First-principles data

Crystal & Symmetry & Case & Method & Remark & Result \\
\hline
Zr4CdAg & P4/mmm & - & DFT-PBEsol & - & resistivity times mean free path, ρλ (in the basal plane) 12.47 10⁻¹⁶ Ω m²; resistivity times mean free path, ρλ (along c) 19.50 10⁻¹⁶ Ω m²; Poisson's ratio (Hill average) 0.352; longitudinal speed of sound in a polycrystal 4.210 km/s; transverse speed of sound in a polycrystal 2.009 km/s; elastic Debye temperature 244.3 K \\
Cd4HgSe2Te3 & R3m & - & PBE0+SOC & - & calculated smallest direct gap 1.004 eV \\
Ba3CaO4 & Cmmm & - & DSH & - & calculated smallest direct gap 4.561 eV \\
Mg2Ir2Al & Immm & - & DFT-r2SCAN & - & energy of formation -0.56 eV per atom \\
B3N2P & I-4m2 & +0.75% equibiaxial strain in (110) & mBJ & - & calculated smallest direct gap 2.616 eV \\
CsSrBiBr6 & P312 & - & CAM-B3LYP & - & calculated band gap 7.13 eV \\
BaPd2P4 & I4/mmm & - & DFT-HSE06 & without LO-TO splitting & top optical phonon 497 cm⁻¹ \\
Al5P2As2Sb & Imm2 & - & DFT-PBEsol & - & mean electron mass 0.35 electron masses \\
KZn4P2As & P4/mmm & - & PBEsol+SOC & - & volume 20.2 Å³ per atom \\
Ba2YAsO6 & Fm-3m & at the lattice parameters of Ba2ScAsO6 & G0W0+BSE & - & refractive index at 589 nm with excitons 2.045 \\
lanthanum oxytelluride & I4/mmm & - & DFT-HSE06 & - & calculated band gap 2.79 eV \\
Pd6FeCoAg4 & I4/mmm & - & DFT-r2SCAN & not the ground state & density 10.79 g/cm³; mean distance to the nearest neighbour 2.709 Å; lattice constant a 3.970 Å; lattice constant c 23.15 Å; mean distance from Fe to its 12 nearest neighbours 2.676 Å; mean distance from Co to its 12 nearest neighbours 2.676 Å \\
TlInTi2O7 & C2 & - & DFT-r2SCAN & - & mean electron mass 0.94 electron masses \\
YMg3Pt4Sb4 & P-43m & - & PET-OMAD-S (machine-learned potential) & - & shear modulus (Hill average) 34.46 GPa; Young's modulus (Hill average) 92.39 GPa; highest zone-centre vibration of the computed cell 232.8 cm⁻¹; energy of mixing from MgPtSb and YPtSb in the F-43m structure 31.36 meV/atom; Poisson's ratio (Hill average) 0.341; longitudinal speed of sound in a polycrystal 3.924 km/s \\
AlB2N3 & Cm & at 2.5 GPa & rev-vdW-DF2 & - & calculated band gap 2.72 eV \\
zinc-blende MgSe & F-43m & +2.4% biaxial strain in the (111) plane & DFT-r2SCAN & - & volume 27.1 Å³ per atom \\